Computed values

Formula, Case, Theory, Remark, Result
amorphous InGaZnO4 quenched at 3 K/ps, "Ga atom (bonded to 4 O; to 5 O without the defect; 3.74 Å from the defect) at an O vacancy holding one H (charge +1; as H on metal; the missing O was bonded to 2 Ga and 2 Zn; nearest metals Zn at 1.6 Å, Zn at 2.2 Å, Ga at 2.3 Å, Ga at 2.6 Å and Ga at 3.5 Å)", HSE06 on r2SCAN geometries, "such values missed their lab check; a learned potential made the glass; the sign means little, as η is near 1", C_Q(⁷¹Ga) -17.1 MHz
an O vacancy near the interface of amorphous HfO2 on amorphous InGa3Zn2O8, "4.0 Å into the amorphous InGa3Zn2O8 from interface 2, at a site bonded to 1 Ga + 3 In, Fermi level at the VBM of amorphous InGa3Zn2O8, against O2 molecules", HISS, one site in one model; includes a wider rearrangement of the stack; not converged with the cell's size; a lower structure may be missing; not checked against measurements, ΔH_f (q = +2) -4.20 eV
an isolated pair of neutral Mn and Ru atoms, "lowest electronic state found, relative to the separate atoms", scalar-relativistic PBE0, not checked against measurements, pair interaction energy at an interatomic distance of 1.2 Å 34.10 eV; pair interaction energy at an interatomic distance of 1.3 Å 19.19 eV; pair interaction energy at an interatomic distance of 1.4 Å 10.40 eV; pair interaction energy at an interatomic distance of 1.5 Å 5.551 eV; pair interaction energy at an interatomic distance of 1.6 Å 2.977 eV; pair interaction energy at an interatomic distance of 1.8 Å 0.546 eV
bare MgO(100) surface, "surface Mg atom (bonded to 4 O, and to 2 F of the adsorbate; 0.2 Å above the adsorbate-free surface's top heavy atom) beside reacted F2 (split into 2 × F (on Mg)), coverage 0.71 per nm²", r2SCAN on r2SCAN+rVV10 geometries, other products may be lower, "ground-state Bader charge of Mg 1.70 e; Bader atomic charge q(Mg) in the core-hole final state, hole charge counted 2.30 e"